First-principles data

With DFT (PBEsol), we obtain for RbYOSe (Pmm2, no. 25) (constrained to the RbLaOSe lattice) a mean nearest-neighbor separation of 2.555 Å and a mean bond length between the Y site and its 2 nearest neighbours of 2.170 Å.